Formula  Space group  Method  Result
scandium indium oxide (Sc2In4O9)  P-3c1  G0W0@r²SCAN  calculated smallest direct gap from G₀W₀, neglecting the electron–hole interaction 4.54 eV
YSc2Zn9  R-3m  DFT-r2SCAN  magnetic moment per atom 0.00 μB per atom
Ag3SbS4  Pmn21  r²SCAN+rVV10  ΔH_f -0.16 eV atom⁻¹
strontium copper germanide (SrCu9Ge4)  I4/mcm  DFT-r2SCAN  a* − b* -10.8